{"compound": "Cu2HgO4", "space_group": "I41/a", "system": "Ag substituting for Hg, 1 in 4", "method": "r²SCAN", "calculated gap between filled and empty levels [eV]": 0.000}
{"compound": "tetragonal CdAs2", "space_group": "I4122, No. 98", "system": "Cl(As) defect, on 1 of 16 sublattice sites", "method": "r2SCAN+D4", "calculated gap between filled and empty levels [eV]": 0.000}